Computed values

## RbAlMoI7 in P21
r2SCAN+rVV10 results
cell volume per atom: 40.6 A^3/atom

## Ni4PdO5 in I4/m
r2SCAN+U results
magnetic moment: 0.00 μB per atom